DFT results

Crystal  Symmetry  System  Theory  Remark  Average electron effective mass [m_e]
tetragonal Cl5 Mo1 O1 Rb2  I4mm  -  r2SCAN  doubtful  2.04
CdGa4P4Se  R3m  -  r2SCAN  -  0.14
Ag1 As2 Bi1 Se6  -  ultrathin sheet, in the AgP2BiSe6 lattice  PBEsol  -  0.11
CO2-III  Cmce  -  PBEsol+D3  doubtful: the differences between the cells may be largely numerical noise or rounding  1.64